{"formula": "ScPd3/SiGe(110) Schottky contact", "xc": "r2SCAN", "interfacial energy [J/m2]": 0.15}
{"formula": "Ta2GaC(0001) [P63/mmc] deposited on Ni3Sn4(100) [C2/m]", "xc": "r²SCAN+rVV10", "shortest film–substrate distance [angstrom]": 2.41}
{"formula": "HfGe2(021) [Cmcm] on top of LaLuO3(100) [Pnma]", "xc": "r²SCAN+rVV10 with HSE06 band edges", "remark": "this method failed a lab check: a barrier's change between two metals on one substrate", "Schottky barrier height for electrons [eV]": 3.25, "Schottky barrier height for holes [eV]": 3.31}
{"formula": "crystalline AlTi deposited on HfO2, with 2 interfacial O atoms per nm²", "xc": "r2SCAN", "remark": "a learned potential made the glass; this method failed its lab check", "gate electrode EWF [eV]": 3.666}
{"formula": "HfO2(001) (tetragonal zirconia type)/Ni(111) interface", "xc": "r²SCAN+rVV10", "remark": "this method failed a lab check: a work of adhesion's change between two substrates", "work of interfacial separation per unit area [J/m2]": 1.40, "adhesion energy W_ad (capped at twice the metal's surface energy) [J/m2]": 1.40, "contact angle [°]": 116}
{"formula": "1L-GaTe on a Ti2CCl2 electrode", "xc": "r²SCAN+rVV10", "unrelaxed work of separation W_sep [J/m2]": 0.227, "interface distance d [angstrom]": 3.64, "work function Φ of the contact [eV]": 4.369, "shift of the vacuum level caused by the 2D overlayer [eV]": 0.048}
{"formula": "In0.125Al0.1875Ga0.6875Sb/InAs, (110) orientation, at the in-plane lattice constant of InAs", "xc": "HSE06 + spin-orbit coupling", "CBM of InAs relative to In0.125Al0.1875Ga0.6875Sb [eV]": -1.067, "VBM of In0.125Al0.1875Ga0.6875Sb relative to InAs [eV]": 0.617, "calculated bandgap of In0.125Al0.1875Ga0.6875Sb [eV]": 0.749, "calculated bandgap of InAs [eV]": 0.300}
{"formula": "K(110) on BeAl2O4(100) (olivine structure)", "xc": "r²SCAN+rVV10", "interface spacing [angstrom]": 1.41}